{"formula": "MoBr2Cl2", "sg": "No. 71", "xc": "r2SCAN+D4", "ΔHf [eV atom⁻¹]": -0.88}
{"formula": "MgV2O5", "sg": "Cmcm", "xc": "r2SCAN+U", "ΔHf [eV atom⁻¹]": -2.63}
{"formula": "Cs2AgMnCl6", "sg": "No. 139", "xc": "HSE06", "ΔHf [eV atom⁻¹]": -1.51}
{"formula": "albertiniite (FeSO3·3H2O)", "xc": "r2SCAN+U+rVV10", "ΔHf [eV atom⁻¹]": -1.22}
{"formula": "Cr4Al3", "sg": "No. 139", "xc": "r2SCAN", "ΔHf [eV atom⁻¹]": -0.15}
{"formula": "CsBiO2", "sg": "C2/c", "xc": "r2SCAN+rVV10", "ΔHf [eV atom⁻¹]": -1.51}
{"formula": "LiCa2", "sg": "No. 129", "xc": "r2SCAN", "ΔHf [eV atom⁻¹]": 0.01}
{"formula": "Mn4FeAl5", "sg": "P4/mmm", "xc": "r2SCAN", "ΔHf [eV atom⁻¹]": -0.30}